With DFT-PBEsol, we obtain for trigonal Na6OTe2 (space group #164) a cell volume per atom of 23.0 Å³ per atom. Calculations on monoclinic Zn3Sn2SiO9 (space group #5) with DFT-HSE06 yield a cell volume per atom of 15.6 Å³ per atom. Calculations on monoclinic Ba2LuScAu2Te6 (space group #12) with optPBE-vdW yield a cell volume per atom of 31.6 Å³ per atom. Calculations on cubic Rb2AcOsO6 (space group #225) with DFT-r2SCAN yield a cell volume per atom of 16.5 Å³ per atom.